rVV10 predicts that trigonal TiWAl₁₀ (P312) (ε_biax = +1.5% in the (0001) plane) has a near-Fermi-level density of states (DOS, window half-width ≈ 0.4 eV) of 0.513 states/eV per atom.

MACE-MPA-0 (machine-learned potential) gives trigonal NbSeS (P3m1) (remark: doubtful: it includes the strain energy of another functional's geometry) an E_form of -0.89 eV atom⁻¹.

r2SCAN0 predicts that B20 RuGe (P2₁3) (uniaxially strained by +1.5% along [001], zero transverse strain) (remark: doubtful) has an E_onset (α = 10 μm⁻¹) of 1.424 eV, a reflectivity R(λ = 589 nm) of 47.08 %, an index of refraction at 589 nm of 4.941, a 589 nm extinction coefficient of 1.431, an index of refraction at 193 nm of 2.727 and a 193 nm extinction coefficient of 2.213.

PBEsol gives monoclinic Na₄TiVF₁₀ (C2/m) a theoretical density of 2.875 g/cm³, an average nearest-neighbor distance of 2.035 Å, a cell length a of 6.673 Å, a unit cell dimension b of 10.53 Å, a c of 6.676 Å and a lattice parameter β (conventional cell) of 110.4 °.